When Pd4Cu3As (#139) is calculated with r2SCAN, the average imaginary part of the interband relative permittivity (800–2500 nm) is 34.

We ran r2SCAN on Y2ScZn6 (P6/mmm) and found that its EFG Vzz (Zn) is 7.66 ×10²¹ V/m², its quadrupole asymmetry parameter for zinc is 0.22, its absolute value of the nuclear quadrupole coupling constant of zinc is 22.6 MHz and its highest ν_NQR(Zn) is 6.71 MHz.

We ran r2SCAN on Pd6Cu2Si (#136) and found that its EFG Vzz (Cu) is 1.34 ×10²¹ V/m², its quadrupole asymmetry parameter for copper is 0.70, its absolute value of the nuclear quadrupole coupling constant of copper is 7.10 MHz, its highest ν_NQR(Cu) is 3.83 MHz, its EFG Vzz (Si) is 0.95 ×10²¹ V/m² and its quadrupole asymmetry parameter for silicon is 0.74.

When Y3Sc2Al3 (#71) is calculated with r2SCAN, the average imaginary part of the interband relative permittivity (800–2500 nm) is 25.

When ScPd8Ga2 (#12) is calculated with r2SCAN, the colour parameter L* is 79, the CIELAB a* is 1, the b* coordinate in CIELAB colour space is 1 and the colour coordinate C* (CIELAB) is 2.

When Cs2PbCeSe4 (#10) is calculated with r2SCAN+rVV10, the energy above the convex hull is 11 meV/atom, the cohesive energy per atom is 3.95 eV per atom, the mass density is 5.62 g cm⁻³ and the spin-orbit-corrected formation energy per atom is -1.452 eV per atom.

When Zr2Pt2AlBi (#122) is calculated with r2SCAN + spin-orbit coupling, the valence-band spin splitting is 6 meV, the valence-band linear Rashba/Dresselhaus spin-splitting coefficient is 0.15 eV Å, the conduction-band spin splitting is 60 meV and the spin-splitting coefficient α for conduction electrons is 0.52 eV Å.

When Pd2Ag5 (#12) is calculated with r2SCAN, the reflectance at 450 nm is 50 %, the reflectance at 550 nm is 57 %, the reflectance at 633 nm is 61 % and the reflectance at 650 nm is 61 %.